Bi₁₀Te₃ [R3̄m, #166] by HSE06 hybrid DFT → computed bandgap energy 0.00 eV